Simulation summary

HSE06 ΔSCF on r2SCAN geometries run on CuAu-I ordered GaInAs₂, Sn-vacancy pair (Sn_In–v_In), In and Ga in alternate (001) planes (the real alloy is mostly random), charge -2, atom: Sn with 4 As at 2.61 to 2.65 Å, part of the defect (remark: such values missed their lab check, which had only other elements; one k-point can split like atoms by about 0.3 eV) finished: core-level Sn 3d binding-energy shift (relative to Sn on In's site at charge +1) = -0.78 eV